Simulation summary

| compound | space group | system | theory | remark | result |
|---|---|---|---|---|---|
| A15 Mo3Si | - | - | r2SCAN+rVV10//rev-vdW-DF2 | not checked against measurements | ΔGf(200 °C), harmonic approximation -0.339 eV atom⁻¹; ΔGf(300 °C), harmonic approximation -0.339 eV atom⁻¹; ΔGf(400 °C), harmonic approximation -0.338 eV atom⁻¹ |
| bare α-MoO3(010) | - | ligand transfer O* + TiF4 → O-TiF3* + F*, which hands F to a top Mo atom (originally bonded to 6 O), 1.29 nm² cell | r2SCAN+rVV10 | the slab may be too thin | d_F-Mo (new bond, product) 1.89 Å; d_Ti-O (new bond, product) 1.89 Å |
| amorphous In-Ga-Zn oxide (In:Ga:Zn = 2:2:1) | - | O atom (bonded to 1 In, 2 Ga and 1 Zn; 3.84 Å from the defect) at interstitial H (charge -1; as H on metal; nearest metals In at 1.9 Å, In at 2.0 Å, Ga at 2.8 Å, Ga at 3.0 Å and In at 3.3 Å) | r2SCAN meta-GGA | not checked against measurements; a learned potential made the glass; usually not the lowest form at this charge; without the cell's charged background, about 0.2 eV higher per unit of positive charge; with the core hole its sign may differ | O 1s binding energy shift in the initial-state approximation, relative to the O mean in the pristine film 0.24 eV; initial-state O 1s core-level binding energy shift relative to the same atom in the defect-free structure 0.03 eV |
| bixbyite In2O3 | Ia-3 | vacancy on In's site, C2-symmetric In site, charge -3, no free-carrier scattering | PBEsol (partly with r2SCAN force constants) + T-matrix and Boltzmann transport | the same calculation in r2SCAN missed its lab check on dopants that give free carriers; the defect's scattering is probably a little low; the change in the bonds probably reaches beyond the atoms calculated; a lower structure may have been missed; this charge state may not be the stable one | lattice thermal conductivity at room temperature for a defect concentration of 1 × 10¹⁷ cm⁻³ 12.8 W m-1 K-1; lattice thermal conductivity at room temperature for a defect concentration of 1 × 10¹⁸ cm⁻³ 12.7 W m-1 K-1; phonon thermal conductivity at room temperature and a defect density of 1 × 10¹⁹ cm⁻³ 12.3 W m-1 K-1; κL at room temperature with 1 × 10²⁰ defects/cm³ 9.60 W m-1 K-1 |
| the gas-phase oxidative addition RhCl(CO)2 + SiH2Cl2 → RhH(SiHCl2)Cl(CO)2 | - | - | ωB97X-D3(BJ) | - | interatomic distance of the former Si–H bond in the product 2.03 Å; Mayer bond order of the broken Si-H bond in the product 0.20; d(Rh–Si) of the new bond in the product 2.27 Å; product Mayer bond order for the newly created Rh–Si bond 0.99; d(Rh–H) of the new bond in the product 1.57 Å; product Mayer bond order for the newly created Rh–H bond 0.75 |
| H interstitial in amorphous In-Ga-Zn-O (In:Ga:Zn = 1:3:2) | - | charge -1, with H bonded to In at 1.82 Å, and 2.70 Å from the nearest O | r2SCAN meta-GGA | a learned potential made the glass; this method's wavenumbers just missed their lab check | highest harmonic vibrational frequency of H 1480 cm⁻¹; H Bader charge -0.44 e |
| W (110), bare | - | reaction [I]* + Hf(NMe2)4 → NMe2* + [I]Hf(NMe2)3 (Hf(NMe2)4 = tetrakis(dimethylamido)hafnium) at a full inhibitor layer of iodoethane (bound by EtI → C2H4* + I* + ½ H2; 2.7 per nm²), 1.48 nm² cell | rev-vdW-DF2//r2SCAN+rVV10 | not checked against measurements; the separated products may be too high | net reaction energy with reactants and products at infinite separation 0.72 eV |
| amorphous Ta2O5 with 4.7 OH per nm² | - | reaction O-H* + Ru(tmm)(CO)3 → O-Ru(CO)3(tmm·H)* (Ru(tmm)(CO)3 = tricarbonyl(trimethylenemethane)ruthenium) at a full inhibitor layer of ethanol (bound by EtOH + OH* → C2H5O* + H2O; 4.7 per nm²), less one molecule per cell,, 1.27 nm² cell | HSE06-D3(BJ)//r2SCAN+rVV10 | not checked against measurements; one patch of a glass that a learned potential made; the slab has a lower form | TS energy relative to separated reactants 0.71 eV; activation barrier from the adsorbed state 1.42 eV; shift of the transition-state energy by the inhibitor, inhibited less uninhibited surface, each at its best site 0.57 eV; reaction energy to the adsorbed products, relative to the separated reactants -0.72 eV |
| Σ13 (510)[001] symmetric tilt grain boundary in fluorite NiSi2 | - | - | DFT (PBEsol) | not checked against measurements; a lower structure may exist | grain boundary formation energy 0.979 J m⁻² |
| clean TiN (100) facet | - | reaction [CH3O]* + Hf(NMe2)4 → NMe2* + [CH3O]Hf(NMe2)3 (Hf(NMe2)4 = tetrakis(dimethylamido)hafnium) at a full inhibitor layer of trimethoxy(propyl)silane (bound by Si(nPr)(OMe)3 → SiC5H13O2* + CH3O*; 1.7 per nm²), 1.78 nm² cell | r2SCAN+rVV10 | not checked against measurements; other bonds change too; the separated products may be too high | net reaction energy with reactants and products at infinite separation 0.67 eV |
| amorphous hydrogenated silicon with 10 at.% hydrogen content (simulated as H12Si108) | - | one NH3 molecule, at one cell's lowest site, centred 2.73 Å from the nearest atom of the undisturbed glass, closest contact H to H 1.85 Å, at rest | r2SCAN+rVV10 | a learned potential made the glass; bonds of the glass change | harmonic vibrational frequency of the guest's highest mode with the glass atoms frozen 3390 cm⁻¹; 2nd highest harmonic normal-mode frequency of the gas species with the glass network fixed 3360 cm⁻¹; 3rd highest harmonic eigenfrequency of the guest with the glass immobilised 3270 cm⁻¹; 4th highest guest harmonic frequency in the frozen-host approximation 1580 cm⁻¹; 5th highest guest harmonic frequency in the frozen-host approximation 1560 cm⁻¹; 6th highest guest harmonic frequency in the frozen-host approximation 1320 cm⁻¹ |
| SrNiSn3 | I4mm, tetragonal | r2SCAN structure | r2SCAN + Boltzmann transport with a constant mean free path | this method missed its lab check; a component's sign depends on the scattering that is assumed; the bands' parts of the mean Hall coefficient nearly cancel, so unequal scattering could change even its sign | ordinary low-field Hall coefficient RH for B ∥ a at 295 K (negative for electrons) 1.51 ×10⁻¹⁰ m³/C; low-field ordinary Hall coefficient RH at 295 K for B ∥ c -0.264 ×10⁻¹⁰ m³/C; ordinary ⟨RH⟩ (295 K, B → 0, orientation average) 0.917 ×10⁻¹⁰ m³/C |